{"formula": "BaMn4Cl12", "sg": "Im-3", "xc": "r2SCAN+U+rVV10", "density [g/cm³]": 3.18, "energy above competing phases [meV/atom]": 36, "states at Fermi level [per eV per atom]": 0.24}
{"formula": "tetragonal thallium indium telluride", "sg": "No. 140", "xc": "r2SCAN+rVV10", "density [g/cm³]": 7.27, "energy above competing phases [meV/atom]": -78, "cohesive energy [eV/atom]": 2.98}